Formula  Case  Functional  E_ZPE [eV]
gaseous CrO2Et2  name: diethyldioxochromium  ωB97X-D3(BJ)  3.743